Simulation summary

[HSE06 hybrid DFT] LaIr2GeSi (#107): atomic volume = 18 Å³ per atom
[GGA-PBEsol] Hg5Se3Te2 (#44), P = 4 GPa: atomic volume = 29 Å³ per atom